Simulation summary

| formula | symmetry | system | theory | remark | result |
|---|---|---|---|---|---|
| corundum-type divanadium trioxide | R3̄c | -0.5% biaxial strain in the (11-20) plane | DFT (PBEsol) | - | total magnetic moment per atom 0.4 Bohr magnetons per atom |
| HfTiZr2S8 | C2 | - | r2SCAN+D3(BJ) | - | a 11.62 Å; cell parameter along the b axis 7.195 Å; unit-cell parameter c 6.224 Å; crystal density 4.247 g cm⁻³; average nearest-neighbor distance 2.485 Å; conventional-cell β 90.01 ° |
| PdSn₃ | Cmce | +3% biaxial strain in the (100) plane | AM05 | - | density of electronic states g(E) within roughly 0.4 eV on either side of the Fermi level 0.388 states/eV per atom |
| ordered In₀.₃₇₅Ga₀.₆₂₅As | R3m | R3m order with 25% unlike pairs | DFT (PBEsol) | - | computed band gap 0.0 eV |
| BaPdO₃ | P6₃/mmc | - | DFT (r2SCAN) | - | CBM effective mass 1.06 m0 |
| Ni2Cu2InBi | P-6m2 | - | WC | doubtful: it includes the strain energy of another functional's geometry | heat of formation 0.2 eV/atom |
| TiPd2O6 | P-31m | - | vdW-DF | - | elastic stiffness constant C33 207.7 GPa; elastic stiffness constant C44 130.0 GPa; Poisson's ratio νH in the Hill approximation 0.276; polycrystalline longitudinal elastic wave velocity vl 7.202 km/s; shear sound speed (polycrystalline) 4.007 km/s; Debye characteristic temperature from elastic data 597.2 K |
| CdSnMg2O4 | Pmm2 | - | rev-vdW-DF2 | - | heat of formation -1.8 eV/atom |